Calculated properties

r²SCAN molecular dynamics run on hydroxylated monoclinic HfO2(-111), with 2.3 terminal OH and 2.3 bridging OH per nm², then modified (OH replaced by Cl: 3.1 per nm²), recoil ejection of Cl from the surface, Cl sitting 0.28 Å below the top atom, 2-fold coordinated to substrate Hf, one run after a 6.889 eV kick straight out along the normal, lateral cell area 1.31 nm², 0 K (remark: the fragment may still share charge with the slab where its flight was stopped) finished: E⊥(Cl) at t = 80.75 fs = 1.93 eV
r²SCAN molecular dynamics run on Si(100)-(2×1), with one H on each dimer atom, then modified (H replaced by Cl: 0.8 per nm²), recoil ejection of Cl from the surface, kick along the outward normal to the Cl atom, which has 1 Cl-Si bond to the surface and is outermost, 1.18 nm² cell at 0 K, one trajectory after a recoil of 5.013 eV finished: E⊥(Cl) at t = 10.17 fs = 4.12 eV, E⊥(Cl) at t = 22.44 fs = 2.84 eV, E⊥(Cl) at t = 35.64 fs = 1.89 eV, E⊥(Cl) at t = 53.24 fs = 1.14 eV, E⊥(Cl) at t = 77.44 fs = 0.73 eV
r²SCAN molecular dynamics run on Cu(100), with half a layer of Cl in fourfold hollows (c(2×2)), recoil ejection of Cl from the surface, outward normal impulse on an outermost chlorine atom bound to the surface via 4 copper neighbors, recoil energy 3.755 eV, one trajectory in a 1.01 nm² simulation cell at 0 K (remark: the fragment may still share charge with the slab where its flight was stopped) finished: E⊥(Cl) at t = 13.28 fs = 3.14 eV, E⊥(Cl) at t = 24.74 fs = 2.40 eV, E⊥(Cl) at t = 40.91 fs = 1.64 eV, E⊥(Cl) at t = 60.56 fs = 1.11 eV, E⊥(Cl) at t = 79.95 fs = 0.84 eV, E⊥(Cl) at t = 106.24 fs = 0.65 eV